DFT results

Task: estimate the r2SCAN meta-GGA result for a Ga atom (neighbours O at 1.87, 1.90, 1.92, 1.93 and 1.98 Å; nearest metal Ga at 2.70 Å; 4.94 Å from the defect) at an O vacancy (charge +1; the missing O was bonded to 1 In, 1 Ga and 1 Zn; nearest metals In at 2.3 Å, Zn at 2.6 Å, Zn at 2.8 Å, Ga at 2.9 Å and In at 3.1 Å) in amorphous InGaZnO4 of low density (5.24 g/cm³) (remark: a learned potential made the glass; it may ionize in a larger cell; this form is never the stable one in HSE06).
Answer: net s spin on the atom (in its PAW sphere) 0.005 electrons, net p spin on the atom (in its PAW sphere) 0.003 electrons and net d spin on the atom (in its PAW sphere) 0.001 electrons